We ran LDA on the neutral Si vacancy (site 1 of 4) in C5GeSi4Sn2 (space group P3m1) (36-atom cell) and found that its D(E) averaged from about 0.4 eV below to about 0.4 eV above E_F is 0.060 states/eV per atom. We ran PBE+D3(BJ) on Se4TaW (space group P-6m2) and found that its D(E) averaged from about 0.4 eV below to about 0.4 eV above E_F is 0.369 states/eV per atom.